First-principles data

Ca$_{2}$GeO$_{4}$(010) on tetragonal ZrO$_{2}$(100) by r2SCAN+rVV10 → work of separation 1.65 J/m^2, shortest distance across the interface 2.07 angstrom, interfacial dipole shift -0.643 eV